Simulation summary

Interstitial Co in Zr (P63/mmc) was studied in RPBE on r²SCAN geometries (remark: not checked against measurements), where its solution energy of Co relative to bulk Co equals 0.69 eV.
Within r²SCAN, a Ru atom occupying a C lattice site in TiC (Fm-3m) (rich limits from the elemental reference phases or the onset of spontaneous vacancy formation, neglecting secondary compound phases) (remark: not checked against measurements) is found to have a Ru impurity formation energy in the Ti-rich limit, referenced to bulk Ru of 5.28 eV and a Ru impurity formation energy in the C-rich limit, referenced to bulk Ru of 6.08 eV.
Within PBE0-D3(BJ) on r²SCAN+rVV10 geometries, one Ar atom in borosilicate glass (Si30B8O72 model, Si:B = 15:4) (at the minimum-energy site of one simulation cell, centre 3.02 Å from the closest atom of the guest-free glass, closest contact Ar···O = 3.20 Å) (remark: not checked against measurements; the glass is a bond-switching model) is found to have a gas insertion energy E_ins (w.r.t. the free gas, negative for binding) of -0.20 eV.
One Xe atom in porous low-k organosilicate glass (SiCOH) with two methyl groups per three Si atoms (simulated as Si27C18O45H54) (at the minimum-energy site of one simulation cell, centre 2.95 Å from the closest atom of the guest-free glass, closest contact Xe···H = 3.23 Å) was studied in r²SCAN+rVV10 (remark: not checked against measurements; the glass is a bond-switching model), where its gas insertion energy E_ins (w.r.t. the free gas, negative for binding) equals -0.30 eV and its vibrational zero-point contribution to the solution energy E_sol equals 0.01 eV.
One Ar atom in a-Si:H with 10 at.% H (H12Si108 model) (at the minimum-energy site of one simulation cell, centre 2.57 Å from the closest atom of the guest-free glass, closest contact Ar···H = 2.65 Å) was studied in r²SCAN+rVV10 (remark: not checked against measurements; a learned potential made the glass), where its gas insertion energy E_ins (w.r.t. the free gas, negative for binding) equals -0.23 eV and its vibrational zero-point contribution to the solution energy E_sol equals 0.01 eV.
Na on Si's site in TaSi2 (P6222) (rich limits set by the pure elements or spontaneous vacancies, ignoring other compounds) was studied in PBEsol on r²SCAN geometries (remark: not checked against measurements), where its Na impurity formation energy in the Ta-rich limit, referenced to bulk Na equals 2.52 eV and its Na impurity formation energy in the Si-rich limit, referenced to bulk Na equals 3.39 eV.
Within PBEsol on rescaled r²SCAN geometries, the O interstitial in Au (Fm-3m) (lowest-energy site, O coordinated by 4 Au, relative to gas-phase O2) (remark: the same calculation in r2SCAN missed its lab check on heats of solution) is found to have an energy of solution ΔE_sol (ZPE not included) of 1.34 eV and a ZPE-corrected solution energy (ZPE from r2SCAN) of 1.36 eV.
Within PBEsol on r²SCAN geometries, Co on Mo's site in MoN (Pnma) (remark: not checked against measurements; the perfect host can distort, which makes this less sure) is found to have a defect formation energy of dissolved Co, chemical potentials fixed by bulk Co and bulk Mo of 1.63 eV.
The bound B–vacancy pair, with the vacancy on the Al site, in TiAl3 (I4/mmm) (most favorable of the nonequivalent Al sites, B surrounded by 4 Ti and 8 Al, counting the cost of creating the vacancy, B supplied by B2H6 with H2 evolution, Al chemical potential from its elemental phase) was studied in PBEsol on rescaled r²SCAN geometries (remark: not checked against measurements), where its energy of solution ΔE_sol (ZPE not included) equals 1.71 eV and its ZPE-corrected solution energy (ZPE from r2SCAN) equals 1.32 eV.
an added Ru atom in a-Zr2Al2O7 (in the 0 charge state, mean over the most stable site of each cell) was studied in DD-PBE0 on r²SCAN geometries (remark: not checked against measurements; a learned potential made the glass), where its E_sol (ref. free Ru atom) equals -2.32 eV.
Within r²SCAN+rVV10 on rescaled r²SCAN geometries, Cl trapped at a vacancy of Au in AuAl2 (Fm-3m) (Cl next to 8 Al, including the vacancy's formation, Cl taken from HCl with release of H2, removed Au referred to the pure element) (remark: not checked against measurements) is found to have an energy of solution ΔE_sol (ZPE not included) of 3.27 eV.
Within r²SCAN, the Mo interstitial in WN (Pm-3m) (remark: not checked against measurements) is found to have a solution energy of Mo relative to bulk Mo of 0.40 eV.